r²SCAN+D3(BJ) run on Ga2S2Se (space group I41md), Al substituting for Ga, 1 in 12 (remark: doubtful: it includes the strain energy of another functional's geometry) finished: ΔE_sub = -0.94 eV
LDA run on Ti2N2O (space group Cmc21) finished: electron effective mass = 0.92 m_e
LDA run on Hf2Ti2SSe7 (space group P3m1), Sc substituting for Ti (site 2 of 2), 25% Sc (remark: doubtful: the average over energy may be far from the value at the Fermi level itself, and can even change the other way) finished: electronic density of states near the Fermi level (within about 0.4 eV) = 0.298 states/eV per atom
r2SCAN run on Al2Mn (space group Cmcm), Pb_Al (next to 6 Al and 6 Mn), 1/24 substitution (remark: not the ground state) finished: ΔE_sub = 2.35 eV
SCAN+rVV10 run on Fe4Pt2Pd2GaSi2Ge (space group I4mm) (remark: doubtful: it includes the strain energy of another functional's geometry) finished: Fe2PtPdSiGe–Fe2PtPdGaSi mixing energy (P4mm endmembers as reference) = 0.775 meV/atom
OFR2 run on W3V2N5 (space group P-6m2), neutral vanadium-on-tungsten antisite (site 2 of 2), 40-site supercell finished: electronic density of states near the Fermi level (within about 0.4 eV) = 0.421 states/eV per atom
SCAN run on (110) Cs2SiH6 surface (space group Fm-3m), d_slab = 11.8 Å finished: computed bandgap energy = 2.76 eV
LDA run on ZnAg5Nb2S8 (space group C222), far pair (remark: doubtful: it includes the strain energy of another functional's geometry) finished: pair interaction energy E_int (negative values indicate attraction) = 0.050 eV
PET-OMat-S (machine-learned potential) run on (11-20) SnIn2Ni6Sb surface (space group P-6m2), d_slab = 8.3 Å finished: surface energy per unit area = 1.07 J m-2
r2SCAN run on Ni9TiSc2 (space group P4/mmm), B_i^{0}, 48-site supercell finished: maximum host-atom displacement = 0.137 Å
LDA run on Sc3As2S, slab cut parallel to the (10-10) plane, approx. thickness: 10 Å, orientation: {211} (parent cubic basis), substitution: Bi for outermost Sc finished: computed bandgap energy = 0.00 eV
HSE06 run on (110) W4Nb surface (space group C2/m), d_slab = 8.5 Å finished: WF = 4.47 eV
r²SCAN+rVV10 run on PdSrF6 (space group R-3m) finished: heat of formation = -2.62 eV/atom
HSE06 run on Nb3Al2C (space group P4132), Cd substituting for Nb, 1 in 12 finished: computed HOMO-LUMO energy gap ΔEHL = 0.000 eV
r²SCAN+D3(BJ)-ATM run on (001) ZrHg3Se2Br6 surface (space group P21/c), d_slab = 20.3 Å finished: computed smallest valence-to-conduction band gap at the same k-point = 1.670 eV
MS1 run on (110) NpYSb2 surface (space group P4/mmm), d_slab = 6.1 Å finished: magnetic moment = 0.99 μB/atom
SevenNet-l3i5 (machine-learned potential) run on Co4Fe (space group R-3m) finished: GH = 49.88 GPa, E_VRH = 135.8 GPa, elastic modulus C11 = 331.3 GPa, elastic modulus C12 = 113.7 GPa, elastic modulus C13 = 53.77 GPa, elastic modulus C33 = 367.3 GPa
PBEsol run on CsBiNb2O7 (space group Pmc21), neutral Nb vacancy, 44-atom cell finished: total spin moment ms of the cell = 1 μ_B, maximum spin magnetic moment on a single atom = 0.621 μ_B
r²SCAN+rVV10 run on ScMnPt2 (space group I4/mmm), (100) surface, 8.2 Å film finished: electronic density of states near the Fermi level (within about 0.2 eV) = 0.540 states/eV per atom, spin polarisation near the Fermi level = -4.81 %, maximum spin magnetic moment on a single atom = 4.511 μ_B
MACE-MPA-0+D3(BJ) (machine-learned potential) run on Ga4Se3S (space group C2/m) finished: heat of formation = -0.63 eV/atom
HSE06 run on ordered W0.75Mo0.25Se0.5Te1.5 (space group P3m1), He_i^{0}, 36-atom supercell, elemental reference states (remark: doubtful: it includes the strain energy of another functional's geometry) finished: ΔEf = 0.63 eV
PBEsol run on (10-11) Pd2ScMg2 surface (space group P-3m1), d_slab = 12.7 Å finished: WF = 3.68 eV
HSE06 run on tetragonal TiBaO3 finished: lattice parameter a = 3.951 Å, c-axis length = 4.132 Å [experiment: a = 3.992 Å (perovskite)]
HSE06 run on SnHgNa2Se4 (space group I-4), Ag_Hg, 1/4 substitution finished: ΔE_sub = 1.22 eV
HSE06 run on (11-20) LaCaPTe surface (space group R3m), d_slab = 19.5 Å finished: ionization energy = 4.31 eV
HISS+SOC run on (11-20) ordered Ba0.5Ca0.5As surface (space group P-6m2), d_slab = 11.8 Å finished: ionization energy = 3.11 eV
HSEsol+SOC run on NaTl2AlF6 (space group Fm-3m), (110) surface, 11.7 Å film finished: ionization energy = 7.54 eV
r2SCAN run on Cu6Ca6As3PSb2 (space group P-6) finished: density ρ = 5.278 g/cm³, average nearest-neighbor distance = 2.730 Å, lattice parameter a = 6.906 Å, c-axis length = 8.540 Å, average bond length from As to its 9 closest atoms = 2.857 Å, average bond length from P to its 9 closest atoms = 2.794 Å
r2SCAN run on CdSiSb2 (space group I-42d), Ga substituting for Si, 1 in 8 (remark: doubtful) finished: ΔE_sub = -0.38 eV
r2SCAN run on TaAs2 (space group C2/m) finished: minimum distance between any two atoms = 2.429 Å
PBEsol run on Bi2Se2Te, atomically thin sheet (remark: doubtful) finished: electron affinity χ = 4.57 eV
BEEF-vdW run on AlCuNiNb (space group I-4m2) finished: electronic density of states near the Fermi level (within about 0.4 eV) = 0.613 states/eV per atom